Simulation summary

r2SCAN ΔSCF on HSE06 geometries predicts that a Si atom (bonded to 3 N at 1.68 to 1.78 Å and 1 Si at 2.30 Å; 0.8 Å into the amorphous Si2N2O from the interface) in a stack of Si₂N₂O/Si(001) (remark: atoms' shifts narrowly missed their lab check; one small model of the interface; the frozen core made Si's shifts 12% too large in test molecules; includes this model's interface dipole) has a Si 2p chemical shift from the average binding energy in the bulk-like region of the elemental Si of 1.47 eV.
scalar-relativistic LDA predicts that an isolated F⁰–Tc⁰ atom pair (vs. Ecm, classical scattering on the repulsive part of V(r), lowest state found) (remark: not checked against measurements) has a transport cross section at 100 eV of 2.61 Å², a transport cross section at 300 eV of 1.62 Å², a transport cross section at 1000 eV of 0.851 Å² and a transport cross section at 3000 eV of 0.392 Å².
HSE06 on r2SCAN geometries predicts that an In atom (neighbours O at 2.06, 2.12, 2.15, 2.17, 2.17 and 2.27 Å; nearest metal In at 3.11 Å; 3.91 Å from the defect) at an O vacancy (charge +1; the missing O was bonded to 1 In and 3 Zn; nearest metals Zn at 1.8 Å, In at 2.0 Å, Zn at 2.5 Å, Zn at 2.8 Å and Zn at 3.7 Å) in amorphous oxide with a metal composition of In:Ga:Zn = 5:1:6 (remark: not checked against measurements; a learned potential made the glass; it may ionize in a larger cell; this method's Ga and In couplings were 30 to 70% too small in two measured radicals; the isotropic part lacks core polarization; this form is never the stable one in HSE06) has a Fermi contact term for ¹¹⁵In of 39.8 MHz, a ¹¹⁵In HFCC (smallest-magnitude principal component) of 37.7 MHz, a ¹¹⁵In A-tensor principal value (middle by absolute value) of 38.1 MHz and a strongest principal hyperfine coupling to the indium-115 nucleus of 43.7 MHz.
HSE06 + transition-state theory with a kT/h prefactor predicts that an O vacancy near the interface of Al2O3 on Al0.25Ga0.75N(0001) (1.1 Å into the amorphous Al2O3 from interface 2, the N face, (000-1), of Al0.25Ga0.75N against Al2O3, total charge +1, reaction: H in the O vacancy → the vacancy + H on a nearby anion) (remark: one path at one site in one model; not checked against measurements) has a log10 kf (kf in s⁻¹, ZPE-corrected) at 125 °C of -13.4 and a log10 kf (kf in s⁻¹, ZPE-corrected) at 400 °C of -2.4.
r2SCAN gives the ruthenium adatom on the Al termination of Os₂Al₃-type Ru₂Al₃(001) (non-reconstructed surface, lowest-γ termination) (remark: this method missed its lab check on pure metals' adatoms; uses lower magnetic states in which it wasn't relaxed) an Em of 1.29 eV and a total activation energy of diffusion (E_form + E_mig), stoichiometric crystal at 300 °C of 3.62 eV.
harmonic transition-state theory on optB88-vdW//rev-vdW-DF2 predicts that the reaction CH2C(CH)N* → CH2CCH* + N* on Ni/Si-terminated NiSi(010) (axes b < a < c) (remark: the same calculation in rev-vdW-DF2 missed its lab check on barriers) has a log10 of the rate constant of the forward reaction in s⁻¹ at 200 °C of -0.1, a log10 of the rate constant of the forward reaction in s⁻¹ at 300 °C of 2.3, a log10 of the rate constant of the forward reaction in s⁻¹ at 400 °C of 4.0 and a 300 °C reverse rate constant per site at unit coverages, log10(k/s⁻¹) of -5.9.
r2SCAN+rVV10 gives the Wulff shape of non-polar orthorhombic (Pbcn) Hf0.5Zr0.5O2 (with water at a chemical potential of -1.0 eV from a free molecule's energy at 0 K, built from the faces (001), (010), (011), (100), (101), (110), (111)) (remark: not checked against measurements) an area share of the (110) faces of 0.0 %, an area share of the (111) faces of 64 %, an area share of the (010) faces of 10 %, an area share of the (100) faces of 10 %, an area share of the (001) faces of 16 % and an area share of the (011) faces of 0.0 %.
rev-vdW-DF2//PBE0-D3(BJ) gives the gas-phase reaction Al(CH3CH(CH2)CH3)2(dmap) → Al(dmap) + CH3CH(CH3)CH2CH2CH(CH3)CH3 (dmap: 1-dimethylamino-2-propoxide) (remark: not checked against measurements) a reaction enthalpy at 298 K of 122.6 kJ/mol.
r2SCAN predicts that cubic SiC (3C, F-43m) doped with 4.5×10²⁰ cm⁻³ N (0.926% of the C sites) (periodically repeated neutral dopants, lattice constants fixed at the undoped r2SCAN values, no SOC) (remark: the same calculation in HSE06 missed its lab check) has a Fermi level position above the VBM of 2.007 eV, an electron effective mass from the plasma frequency of 0.328 m_0 and a bare plasma frequency ωp of 1.37 eV.
LAK on r2SCAN geometries predicts that an In atom (bonded to 6 O; 3.43 Å from the defect) at interstitial H (charge -1; as H on metal; nearest metals Zn at 1.7 Å, In at 2.0 Å, In at 2.6 Å, Zn at 3.0 Å and Ga at 3.1 Å) in amorphous In-Ga-Zn oxide (In:Ga:Zn = 1:2:1) (remark: such values missed their lab check, which had only other elements; a learned potential made the glass; usually not the lowest form at this charge) has a QCC C_Q for In-115 of -264 MHz.
r2SCAN-D4//ωB97X-D3(BJ) predicts that the gas-phase dissociative ionization e⁻ + C2HF3 → CF2⁺ + CHF + 2 e⁻ (parent molecule: trifluoroethylene) has a thermochemical threshold at 0 K of 15.85 eV.
r2SCAN+rVV10 gives a substrate-free HfO₂ film with a thickness of 2 cation layers, cut parallel to the (010) plane of the polar Pca21 crystal (polarization along c, H₂O adsorbed on both sides, 2 per side per 26 Å² surface cell) (remark: not checked against measurements; sensitive to the arrangement of H) an abs. face-to-face vacuum-level offset of 0.00 eV and an ionisation potential shift relative to the clean slab (measured from the bulk valence band maximum, averaged over the two faces) of -0.47 eV.
B2GP-PLYP-D3(BJ)//ωB97X-D3(BJ) gives the gas-phase dissociative electron attachment e⁻ + InHEt2 → InHEt⁻ + C2H5 (remark: not checked against measurements) a thermochemical threshold at 0 K of 1.15 eV.
r2SCAN with HSE06 band edges predicts that interstitial potassium (Kᵢ) in ordered inverse spinel zinc orthostannate (space group P4₁22, #91) (Δμi = 0 for all elements, relative to the elemental phases) (remark: a lower state may be missing; not checked against measurements) has a formation energy (EF = Eg/2) of 0.93 eV and a q minimizing the formation energy E_f(q) at EF = Eg/2 above the VBM of 1 e.
PBEsol gives diffusion of the Si self-interstitial along the (114)[1-10] symmetric tilt grain boundary in C11b WSi2 (remark: not checked against measurements) a diffusion barrier along [11̄0] of 0.24 eV.
ωB97M-V//ωB97X-D3(BJ) gives the gas-phase dissociative electron attachment e⁻ + Pd(PMe3) → Pd⁻ + PMe3 (remark: not checked against measurements) a thermochemical threshold at 0 K of 1.53 eV.
r2SCAN predicts that a pair of substitutional rhodium (replacing copper) and interstitial oxygen atoms in copper (space group Fm3̄m, #225) (separated by 3.06 Å, 3 host atoms adjacent to both, 6 Cu around O, 108-site supercell) has a minimum O-Cu distance of 1.96 Å.
PBEsol predicts that the band of the antisymmetric Si-F stretch of F bonded to Si (one mode per cell) on F-covered amorphous SiO₂ (4.1 F nm⁻²) (cell area 1.5 nm²) (remark: such values missed their lab check in r2SCAN+rVV10; one small patch, and a learned potential made the glass) has a harmonic frequency ω of 979 1/cm.
r2SCAN + T-matrix and Boltzmann transport gives a substitutional lithium dopant (Li_C) in diamond (carbon) (defect charge +1, 2S = 2, Li in a relaxed off-centre position, n_def = 1×10²⁰ cm⁻³, BTE-RTA at 300 K, phonon-carrier scattering not included) (remark: this method missed its lab check on dopants that give free carriers; leaves out scattering by the defect's spin or reorientation; rough, as an atom is too loosely held to be harmonic) a ν at 50% cumulative κL of 5.9 THz and a MFP below which phonons contribute 50% of the lattice thermal conductivity of 1100 nm.
RPBE gives a Ga DB (As_2O back-bonded) near Al₂O₃/In₀.₅Ga₀.₅As(001) with cation termination (0.5 Å into the In0.5Ga0.5As from interface 2, the lower cation-terminated (001) face of In0.5Ga0.5As against Al2O3, total charge 0, reaction: Ga• + H2 → Ga-H + H) (remark: one path at one site in one model; the released atom ends up bonded, not free; not checked against measurements) a reaction energy from isolated reactants to isolated products of 1.92 eV.
r2SCAN predicts that phosphorus incorporated on the silicon sublattice neighboring carbon incorporated on the nitrogen sublattice (P_Si–C_N) in sinoite (disilicon dinitride oxide) (net charge 0 e) (remark: such values missed their lab check) has an initial-state O 1s core-level binding energy shift relative to the pristine crystal for an atom 2.1 Å from the defect center of 0.74 eV, a mean initial-state N 1s binding energy shift of 2 atoms at 2.1 Å from the defect centre, relative to the pristine crystal of 0.71 eV, a mean initial-state Si 2p binding energy shift of 2 atoms at 2.3 Å from the defect centre, relative to the pristine crystal of -0.58 eV, an initial-state N 1s core-level binding energy shift relative to the pristine crystal for an atom 3.0 Å from the defect center of -0.15 eV, an initial-state Si 2p core-level binding energy shift relative to the pristine crystal for an atom 3.0 Å from the defect center of 0.18 eV and an initial-state O 1s core-level binding energy shift relative to the pristine crystal for an atom 3.1 Å from the defect center of -0.21 eV.
r2SCAN predicts that carbon interstitial migration in titanium (space group P6₃/mmc, #194) (rate-limiting transition state for 3D diffusion, C adjacent to 6 Ti) has a lower vibrational energy ħω of C perpendicular to the migration path (host atoms fixed) of 58 meV and an upper local-mode energy ħω_⊥ of carbon transverse to the path (frozen host) of 86 meV.
PBEsol gives Cl substituting for Si at the coincidence interface of B20 CoSi(001) with Ta-terminated WC-type TaN(0001) (area per solute 1.54 nm², supercell with 8:21 surface cells, rotation angle 0°, in-plane strains in TaN of -0.5% and -1.5%) (remark: the same calculation in r2SCAN missed its lab check; an idealized interface, with no sites tried inside the TaN; the interface was relaxed in a higher electronic state; the conductor would break within itself first) a ΔW_sep per solute atom (Rice-Wang), solute on the TaN fracture surface, negative for embrittlement of -2.79 eV.
r2SCAN gives tin impurity on a silicon site at a pure-edge Lomer dislocation in silicon (space group Fd3̄m, #227) (Burgers vector 1/2⟨110⟩, line along ⟨110⟩, glide plane (001), core structure: 5/7 ring, one defect per 15.4 Å of line) (remark: this method missed its lab check; the crystal between the cell's cores is strongly sheared) a segregation energy to the dislocation for charge state 0, sign chosen so that positive means attraction of 0.99 eV.
optB88-vdW//rev-vdW-DF2 predicts that the dissociation of Ta(NH₃)Cl₂* into Ta(NH₃)Cl* and Cl* on N-terminated ε-TaN(101̄1) (remark: this method puts whole depositions too far uphill) has a ΔE_rxn (species adsorbed separately) of -0.37 eV.
PBE0-D3(BJ)//ωB97X-D3(BJ) predicts that the prereaction complex for gas-phase formation of WH(CH₃O)(CO)₅ from W(CO)₅ and CH₃OH by oxidative addition (OA) (spin singlet) (remark: not checked against measurements) has a relative enthalpy at 298 K (vs. separated reactants) of -97.4 kJ/mol.
PBEsol predicts that wz-GaN with a cation-site Sc concentration of 8.33% ((0001) film, εxx = εyy = +3%, single SQS cell (Ga₄₄Sc₄N₄₈), single ferroelectric domain) (remark: the same calculation in r2SCAN+rVV10 missed its lab check) has a clamped-film piezoelectric coefficient d33,f along the film normal of 5.35 pm/V.
PBEsol gives Ca2Zn3Sn6 (space group Cmcm) (r2SCAN structure, axes c < a < b) a mean Fermi velocity vF of 7.14 ×10⁵ m/s.
HSE06 on r2SCAN+rVV10 geometries predicts that yttrium-doped Hf₀.₅Zr₀.₅O₂ in the polar Pca2_1 phase, Y on 6.25% of cation sites with compensating V_O on 1.56% of O sites ((111)-oriented film at 0% biaxial strain, single Hf₁₅Zr₁₅Y₂O₆₃ special quasirandom structure) (remark: not checked against measurements) has a calculated VBM–CBM gap (counting any defect levels) of 4.90 eV.
BEEF-vdW on rescaled rev-vdW-DF2 geometries gives Ni in place of one Mo atom 0.1 Å below the Mo/Si-terminated tetragonal MoSi2(110) surface (remark: the same calculation in rev-vdW-DF2 missed its lab check on pure metals) an energy of substituting an atom from ferromagnetic solid nickel for molybdenum, with the removed atom going to solid molybdenum of -0.55 eV and a segregation energy relative to the equivalent site 4.6 Å below the surface (negative if this site is favored) of -2.71 eV.
RPBE-D3//r2SCAN+rVV10 predicts that HF at the H-terminated 4H-SiC(0001) surface, one H atom per topmost Si (not dissociated, surface concentration 1.02E14 cm-2) (remark: not checked against measurements) has an electronic adsorption energy ΔE_ads, exothermic negative of -0.11 eV.
scalar-relativistic Hartree-Fock gives an isolated pair of neutral Cl and Rb atoms (lowest electronic state found, relative to the separate atoms) (remark: not checked against measurements) an interaction energy at a separation of 1.8 Å of 7.163 eV, an interaction energy at a separation of 2 Å of 1.896 eV and an interaction energy at a separation of 2.2 Å of -0.957 eV.